Calculated properties

compound & system & method & remark & ¹¹⁵In quadrupolar coupling constant C_Q [MHz] & ηQ \\
\hline
amorphous InGaZnO4 & In atom (bonded to 5 O; 3.97 Å from the defect) at an O vacancy holding one H (charge -1; as H on metal; the missing O was bonded to 1 In, 1 Ga and 1 Zn; nearest metals In at 1.9 Å, Ga at 2.1 Å, Zn at 2.1 Å, Ga at 2.8 Å and Ga at 3.2 Å) & DFT-r2SCAN & such values missed their lab check, which had only other elements; a learned potential made the glass; it may ionize in a larger cell; metals trap two of the electrons, and in HSE06 such forms are almost never as stable as charge +1 & 273 & 0.21 \\